| compound | case | theory | remark | defect formation energy at the boundary minus that of the same defect in bulk RuAl [eV] |
|---|---|---|---|---|
| diffusion of the interstitial H along the coincidence interface of RuAl(110) with N-terminated TiN(111) | surface cell ratio 13:21, misorientation 11.3°, ε1 = 1.7% and ε2 = -1.2% in TiN | RPBE | the same calculation in r2SCAN missed its lab check; an idealized interface | -0.24 |
| diffusion of the pair of substitutional Si and a vacancy on Ru sites along the Σ5 (210)[001] symmetric tilt grain boundary in CsCl-type RuAl | - | RPBE | not checked against measurements | -2.74 |